Sn$_{2}$GeSi (R3m) / MACE-MPA-0 (machine-learned potential) / volume per atom: 28 Å3/atom
WVS4 (P-6m2), As on the S site (As_{S}) (next to 3 V), 25% As doping / PBE+D3(BJ) / unit cell dimension a: 3.089 angstrom / lattice parameter c: 12.49 angstrom / avg. dopant–NN distance (3 neighbors): 2.650 angstrom / change in average atomic volume: 1.655 %
HfRe$_{2}$ (P6$_{3}$/mmc) / r²SCAN / N(E) within ~0.4 eV of E$_{F}$: 0.771 states/eV per atom
Ruddlesden–Popper K$_{2}$NiF$_{4}$ / PBE+U / theoretical E$_{gap}$ (HOMO-LUMO): 4.978 eV
ScGa$_{3}$O$_{6}$ (R3), neutral Sc on the Ga site (site 3 of 3), 40-atom supercell, referenced to the pure elements / GGA-PBEsol (remark: doubtful: it includes the strain energy of another functional's geometry) / energy of formation: -4.4 eV
MoSeTe (P63mc), Sb substituting for Te, 1 in 8 / vdW-DF (remark: doubtful: it includes the strain energy of another functional's geometry) / substitution energy E$_{sub}$: 1.2 eV
KMgBi (P4/nmm), (100) surface, 4.9 Å film / GGA-PBE (remark: doubtful: it includes the strain energy of another functional's geometry) / surface energy σ: 0.4 J/m2
SiC (I4/mmm), at a (001) biaxial strain of +2% / MS2 (remark: doubtful) / N(E) within ~0.4 eV of E$_{F}$: 0.113 states/eV per atom